Computed values

Crystal	Symmetry	System	expt.	Method	Remark	Conduction-band effective mass [m_0]
tetragonal Ba4SnBr10	I4/m	-	-	DFT-HSE06	-	1.37
Al2Si2O7	P21/c	-	-	vdW-DF-cx	-	0.43
trigonal KRuAlH6	P312	-	-	HSEsol	-	0.87
rhombohedral BiPTe3	R3m	-	-	optB86b-vdW	doubtful: the gap is so narrow that the bands may be inverted	0.11
2H-ZnSe	-	-	ZnSe (zincblende, F-43m): electron mass = 0.14 m_e (300 K)	MGGAC	-	0.17
hexagonal AgHF2	P6_3/mmc	-	-	GLLB-SC	doubtful: the differences between the cells may be largely numerical noise or rounding	0.67
Cs4Pd2Te3Se	Cmc21	Cm order with 50% unlike pairs	-	r²SCAN+rVV10	-	0.70
monoclinic La2AlLuO6	Pm	ε_[001] = +2%, uniaxial	-	DFT-r2SCAN	-	0.55
cubic In2Ge2O7	Fd-3m	-	-	DFT-PBEsol	-	0.19
monoclinic Ca2AgBiS4	P2/m	-	-	optPBE-vdW	doubtful	0.34
orthorhombic F	Cmce	-	-	rev-vdW-DF2	-	3.53
C4F6	R-3m	at 6 GPa	-	TASK	doubtful	4.20
triclinic C7H9NO2S	P1	under 3 GPa	-	HSE06+D3	-	1.66
monoclinic MgAgAlSe3	Cm	-	-	DFT-PBEsol	-	0.14
Ag2Mo2O7	P-1	+1% biaxial strain in the (100) plane	-	DFT-r2SCAN	-	1.98
monoclinic RuAsSe	P2_1	-	-	DFT-PBEsol	-	0.66